With PET-MAD-S 1.6 (machine-learned potential), we obtain for Ti₃CN₂ (001) in #139 (12.7 Å thick film) a surface energy of 1.3 J m⁻².
With GGA-PBEsol, we obtain for ZnSiCS (112̄0) in #160 (8.2 Å thick film) a surface energy of 1.0 J m⁻².
With r2SCAN+rVV10, we obtain for the (001) surface of alpha-ZrSi in Pnma (7.9 Å film) (remark: doubtful: it includes the strain energy of another functional's geometry) a surface energy of 2.6 J m⁻².
Calculations on WHfO₄ (010) in #65 (14.0 Å thick film) with LDA (remark: doubtful: it includes the strain energy of another functional's geometry) yield a surface energy of 1.1 J m⁻².
With WC, we obtain for the (110) surface of NiCuAl2 in P4/mmm (6.2 Å film) (remark: doubtful: it includes the strain energy of another functional's geometry) a surface energy of 1.5 J m⁻².
Calculations on the (110) surface of BN in F-43m (12.7 Å film) with SevenNet-l3i5 (machine-learned potential) yield a surface energy of 2.2 J m⁻².
Calculations on Ga₅InN₆ (101̄0) in #157 (14.6 Å thick film) with PW91 (remark: doubtful: it includes the strain energy of another functional's geometry) yield a surface energy of 1.8 J m⁻².
With LDA, we obtain for B1 zinc oxide (110) (10.6 Å thick film) (remark: doubtful: it includes the strain energy of another functional's geometry) a surface energy of 1.8 J m⁻².
With GGA-PBEsol, we obtain for the (10-11) surface of AgAl4 in R-3m (7.5 Å film) a surface energy of 1.0 J m⁻².
With LDA, we obtain for hexagonal nickel selenide (101̄0) (9.5 Å thick film) (remark: doubtful: it includes the strain energy of another functional's geometry) a surface energy of 1.0 J m⁻².
Experimentally, Ag (Fm-3m) has a mean surface energy of 1.13 J/m² (solid-vapor interface). Calculations on 4H-silver (0001) (11.7 Å thick film) with PBE+D3(BJ) (remark: doubtful: it includes the strain energy of another functional's geometry) yield a surface energy of 1.4 J m⁻².
Calculations on B20 RuGe (001) in #198 (4.9 Å thick film) with GGA-PBE yield a surface energy of 1.3 J m⁻².
With PET-MAD-S 1.6 (machine-learned potential), we obtain for B1 scandium phosphide (001) (5.3 Å thick film) a surface energy of 0.9 J m⁻².
Calculations on indium bismuthide (101̄0) in #194 (7.2 Å thick film) with PBE+D3(BJ) (remark: doubtful: it includes the strain energy of another functional's geometry) yield a surface energy of 0.4 J m⁻².
With r²SCAN, we obtain for the (0001) surface of Tl6TeO6 in R-3 (3.7 Å film) (remark: doubtful: it includes the strain energy of another functional's geometry) a surface energy of 0.1 J m⁻².
Calculations on MoWO₅ (010) in #38 (5.6 Å thick film) with r²SCAN (remark: doubtful: it includes the strain energy of another functional's geometry) yield a surface energy of 0.8 J m⁻².